First-principles data

crystal	system	theory	remark	result
germanium replacing one aluminum atom in the outermost layer of the (110) surface of IrAl terminated by aluminum and iridium	-	rev-vdW-DF2	-	Ge z-coordinate relative to the top atoms of the clean slab (positive towards vacuum) 0.26 angstrom; deviation of the germanium atom from the regular lattice position 0.26 angstrom; shortest Ge–Ir distance 2.60 angstrom; shortest Ge–Al distance 3.08 angstrom; Ge Bader charge 0.38 e; maximum host-atom displacement 0.07 angstrom
RhAl(110) slab with one Ge atom substituted at the Al site 4.3 Å below its Al/Rh-terminated surface	-	rev-vdW-DF2	-	Ge z-coordinate relative to the top atoms of the clean slab (positive towards vacuum) -4.30 angstrom; deviation of the germanium atom from the regular lattice position 0.01 angstrom; shortest Ge–Rh distance 2.51 angstrom; shortest Ge–Al distance 3.02 angstrom; Ge Bader charge 0.42 e; maximum host-atom displacement 0.05 angstrom
Si-terminated IrSi(011) with one Si atom in the surface plane replaced by Ge	c > a > b cell setting	rev-vdW-DF2	-	Ge z-coordinate relative to the top atoms of the clean slab (positive towards vacuum) 0.24 angstrom; deviation of the germanium atom from the regular lattice position 0.24 angstrom; shortest Ge–Ir distance 2.49 angstrom; shortest Ge–Si distance 2.69 angstrom; Ge Bader charge 0.43 e; maximum host-atom displacement 0.08 angstrom
one Ge-for-Si substitution 3.1 Å deep in C54-type TiSi2(111) with Si termination	shortest axis a, longest axis c	rev-vdW-DF2	the clean surface is partly reconstructed	Ge z-coordinate relative to the top atoms of the clean slab (positive towards vacuum) -3.09 angstrom; deviation of the germanium atom from the regular lattice position 0.03 angstrom; shortest Ge–Si distance 2.56 angstrom; shortest Ge–Ti distance 2.56 angstrom; Ge Bader charge -0.57 e; maximum host-atom displacement 0.08 angstrom
Ge substituting for one Mo atom at a depth of 2.4 Å in Si-terminated Mo3Si(110)	-	rev-vdW-DF2	-	Ge z-coordinate relative to the top atoms of the clean slab (positive towards vacuum) -2.51 angstrom; deviation of the germanium atom from the regular lattice position 0.18 angstrom; shortest Ge–Mo distance 2.46 angstrom; shortest Ge–Si distance 2.56 angstrom; Ge Bader charge -0.21 e; maximum host-atom displacement 0.15 angstrom
Ge in place of one Si atom 4.1 Å below the Si-terminated NbSi2(10-12) surface	-	rev-vdW-DF2	-	Ge z-coordinate relative to the top atoms of the clean slab (positive towards vacuum) -4.12 angstrom; deviation of the germanium atom from the regular lattice position 0.03 angstrom; shortest Ge–Si distance 2.61 angstrom; shortest Ge–Nb distance 2.61 angstrom; Ge Bader charge -0.45 e; maximum host-atom displacement 0.04 angstrom
single germanium solute atom on a substitutional site 4.6 Å below the (10-10) surface of ruthenium	-	rev-vdW-DF2	-	Ge z-coordinate relative to the top atoms of the clean slab (positive towards vacuum) -4.61 angstrom; deviation of the germanium atom from the regular lattice position 0.01 angstrom; shortest Ge–Ru distance 2.66 angstrom; Ge Bader charge 0.23 e; maximum host-atom displacement 0.04 angstrom
Ge in place of one W atom 1.5 Å below the W(100) surface	-	rev-vdW-DF2	-	Ge z-coordinate relative to the top atoms of the clean slab (positive towards vacuum) -1.36 angstrom; deviation of the germanium atom from the regular lattice position 0.31 angstrom; shortest Ge–W distance 2.50 angstrom; Ge Bader charge -0.34 e; maximum host-atom displacement 0.19 angstrom